First-principles data

According to RPBE on rescaled rev-vdW-DF2 geometries, a layer of atomic F on the ferromagnetic Co(0001) surface (10.5 F atoms per nm²) (remark: the same calculation in rev-vdW-DF2 missed its lab check on pure metals; metastable, as a structure with another adatom moved lies lower) has a mean adsorption energy per F atom (F taken from gaseous HF minus ½ H2, negative if exothermic) of -0.14 eV.